Simulation summary

| Formula | Space group | System | Method | Remark | Work function [eV] | lab value |
|---|---|---|---|---|---|---|
| monoclinic MnFe5(100) slab | P2/m, No. 10 | 7.2 Å film | r²SCAN | doubtful | 3.71 | - |
| orthorhombic CrB4(110) slab | Immm, No. 71 | 9.6 Å film | DFT-LDA | doubtful | 5.53 | - |
| trigonal InAlNSb(11-20) slab | P3m1, No. 156 | 9.7 Å film | r²SCAN+D3(BJ) | - | 4.47 | - |
| tetragonal WSi2(110) slab | I4/mmm, No. 139 | 11.4 Å film | GGA-PBEsol | - | 4.38 | WSi2 (I4/mmm): work function = 4.7 eV (approximate mid-value of reported values) |
| hexagonal TiS(11-20) slab | P-6m2, No. 187 | 6.4 Å film | GGA-PBE | - | 3.62 | - |
| trigonal TiNb2CN2(10-10) slab | P-3m1, No. 164 | 5.4 Å film | GGA-PBE | - | 4.02 | - |
| gamma-TiCu(100) slab | P4/nmm, No. 129 | 9.4 Å film | SCAN | - | 3.65 | - |
| rutile VO2(001) slab | P42/mnm, No. 136 | 4.3 Å film | GGA-PBE | - | 4.94 | VO2 (P21/c): work function = 4.81 eV |
| rhombohedral GeSb2Te4 | R3m, No. 160 | ultrathin sheet, 2 layers | rev-vdW-DF2 | doubtful | 4.40 | - |
| PdNiSi2 | - | (010) slab, about 12 Å thick (on the ordered crystal's own axes) | optB88-vdW | - | 4.35 | - |
| TaP | I41md | (110) surface, 5.9 Å film | GGA-PBE | - | 3.88 | - |
| tetragonal LaNiBN(001) slab | P4/nmm, No. 129 | 7.4 Å film | r²SCAN | - | 1.95 | - |
| SnCuO2 | - | Sb atom occupying a Cu lattice site (Sb_Cu) in a sheet, 11.1% Sb | DFT-LDA | doubtful | 5.11 | - |
| CsCl-type CoTi(110) slab | - | 8.4 Å film | vdW-DF2 | - | 3.73 | - |
| tetragonal AgCuAl(100) slab | I4mm, No. 107 | 4.7 Å film | r²SCAN | - | 4.25 | - |
| monoclinic TiSnSe4 | C2/m, No. 12 | ultrathin sheet, 2 layers | DFT-LDA | - | 5.96 | - |
| L10 AgAu(110) slab | - | 10.3 Å film | RPBE | - | 4.20 | - |
| cubic CrFe2Al(110) slab | Fm-3m, No. 225 | 7.9 Å film | GGA-PBE | doubtful | 4.64 | - |
| tetragonal Fe2B(101) slab | I4/mcm, No. 140 | 4.8 Å film | r²SCAN | - | 4.27 | Fe2B (I4/mcm): work function = 3.3 eV |
| monoclinic ZrSnS2Se2 | P2/m, No. 10 | ultrathin sheet, 1 layer | optB86b-vdW | doubtful | 6.29 | - |
| cubic Ni2AuBi(110) slab | Fm-3m, No. 225 | 6.7 Å film | GGA-PBEsol | - | 4.61 | - |
| CaMg2 | P63/mmc | (10-10) surface, 10.8 Å film | r²SCAN | - | 3.13 | - |
| TaMoN2 | P-3m1 | (10-10) surface, 4.9 Å film | DFT-LDA | - | 4.93 | - |
| tetragonal BaMgSi(100) slab | P4/nmm, No. 129 | 11.5 Å film | WC | - | 2.93 | - |
| NiAs-type MoN(10-10) slab | P63/mmc, No. 194 | 5.0 Å film | GGA-PBE | - | 4.95 | MoN (phase not stated): work function = 5.33 eV (capacitor top electrode material) |
| FeB-type TiB(010) slab | - | 9.1 Å film | GGA-PBE | - | 3.85 | - |
| monoclinic ordered W0.5Mo0.5Si2(100) slab | C2/m, No. 12 | 7.8 Å film | GGA-PBEsol | - | 4.49 | - |
| PdAl | - | (001) slab, about 7 Å thick, with Pt for the outermost Al | GGA-PBEsol | - | 5.01 | - |
| orthorhombic Ti3MoN2(100) slab | Imm2, No. 44 | 6.2 Å film | GGA-PBEsol | - | 3.70 | - |
| monoclinic Ge5C3(010) slab | Cm, No. 8 | 8.4 Å film | rev-vdW-DF2 | - | 4.49 | - |
| PdIn2 | - | (010) slab, about 7 Å thick ({100} on the underlying tetragonal axes), with Sn for the outermost In | WC | - | 4.14 | - |
| TaW | - | (100) slab, about 8 Å thick, with Ti for the outermost Ta | AM05 | - | 3.65 | - |